Calculated properties

Formula, Symmetry, Method, Density [g cm⁻³], Average distance from each atom to its closest neighbor [angstrom], Cell parameter a [angstrom], "⟨dNN⟩ (K site, 6-fold coordination) [angstrom]"
trigonal ZrKCsF₆, "P312, trigonal", GGA-PBEsol, 3.031, 2.194, 6.405, 2.618